Computed values

Compound & Space group & Case & Functional & Remark & Result \\
\hline
Si–Si bond cleavage in the silicon cluster model Si(SiH$_3$)$_2$F-SiH$_3$ by OH⁻ in the presence of N(CH$_3$)$_4$⁺ in aqueous solution & - & reactants plus 3 explicit H2O, preformed etchant complex conc. 1 M, associative mechanism & r2SCAN-D4/SMD//B3LYP-D4 & this method missed its lab check; the change with temperature is unreliable & log10 of the Eyring rate per bond in s⁻¹ (80 °C, 1 mol/L of preassociated etchant) 8.3 \\
hydroxylated monoclinic HfO2(-111), with 2.3 terminal OH and 2.3 bridging OH per nm² & - & surface Hf atom (bonded to 6 O, and to O of the adsorbate; 1.8 Å below the adsorbate-free surface's top heavy atom) beside intact adsorbed tBuOH, coverage 0.76 per nm² & HSE06 ΔSCF on r2SCAN+rVV10 geometries & its lab check passed, but had no case like this; less sure for a transition metal in a compound & core-level Hf 4f7/2 binding-energy shift (relative to the substrate's own line) 0.27 eV \\
reaction SiH$_2$Cl$_2$* → SiH$_2$Cl* + Cl* on Si-terminated PtSi(011) (axes b < a < c) precovered with 5.1 F per nm² & - & 1.58 nm² surface supercell & r2SCAN+rVV10//rev-vdW-DF2 & not checked against measurements; the surface itself rearranges; the layer rearranges into a higher form than its reference, and a lower one may exist & reaction energy (each species adsorbed separately) 0.95 eV \\
Si(110), with one F on each top Si atom & - & etch step (*Si)SiF3 + H2O(g) → *SiH + SiF3(OH)(g) (H2O breaking the last Si-Si back bond; once the site has reacted with 2 F2), 1.25 nm² cell & transition-state theory on HSE06-D3(BJ)//r2SCAN+rVV10 & r2SCAN+rVV10 missed its lab check on barriers & log10 of the rate of crossing the barrier in s⁻¹ (from the gas at 1 Torr, per free site, 25 °C) -11.5; log10 of the rate of crossing the barrier in s⁻¹ (from the gas at 1 Torr, per free site, 250 °C) -6.2; log10 of the rate of crossing the barrier in s⁻¹ (from the gas at 1 Torr, per free site, 600 °C) -3.2; log10 of the rate constant of crossing the barrier in s⁻¹ (from the adsorbed state, 25 °C) -5.6; log10 of the rate constant of crossing the barrier in s⁻¹ (from the adsorbed state, 250 °C) 0.7 \\
thermal atomic layer deposition of W on W(110) from WCl$_6$ and CH$_3$CH(CH$_3$)OH, with WCl$_6$ dosed first & - & doses: 10 Pa for 2 s then 100 Pa for 10 s, with 5 s purges & a mean-field microkinetic model on r2SCAN+rVV10//rev-vdW-DF2 (worse than guessing on published processes) & this model missed its lab check; no growth of W, with solid WCl3 favoured; that may be false, as this functional puts deposition too far uphill & net W growth per cycle (200 °C) 0.00 atoms/nm² \\
α-cristobalite SiO$_2$(101) with a single-silanol density of 4.9 nm⁻² & - & band of the torsion of OH bonded to Hf (mixed with the bend of OH bonded to Hf and Si; one mode per cell) at the reacting site after the step O-HfCl2(OH)* + H2O → O-HfCl(OH)2* + HCl (earlier: HfCl4 binds at O-H and loses Cl as HCl, then H2O replaces the grafted group's Cl with OH, releasing HCl), 1.6 nm² supercell & DFT-PBEsol & not checked against measurements; the product may have lower forms; less sure, as it couples to atoms that were held & infrared intensity (per cell, field normal to the surface) 40 km/mol \\
C & Fd-3m & hydrogen interstitial next to a native carbon interstitial, charge 0, Cs symmetry, local vibrational mode: the 2nd highest of 7, shared by the defect's C and H & DFT-r2SCAN & - & share of the mode's kinetic energy (on a C 1.31 Å from the defect's C) 0.44; share of the mode's kinetic energy (on the defect's C) 0.32; share of the mode's kinetic energy (on the defect's H) 0.21; angle of the motion from a ⟨100⟩ direction (for the defect's C) 4 degrees \\
hafnon (HfSiO$_4$) & - & antimony substitutional on hafnium, total magnetic moment 1 μB for q = -4 and 0 μB for q = -5 & HISS & one charge is never the lowest (negative U); it has rearranged away from the named sites; an unsure charge correction; such values missed their lab check & relaxation energy (charge -4, from the geometry of charge -5) 1.31 eV; Huang Rhys factor (charge -4, from the geometry of charge -5) 36; effective phonon energy (charge -4, along the -4/-5 configuration coordinate) 31 meV; relaxation energy (charge -5, from the geometry of charge -4) 1.31 eV; Huang Rhys factor (charge -5, from the geometry of charge -4) 36; effective phonon energy (charge -5, along the -4/-5 configuration coordinate) 31 meV \\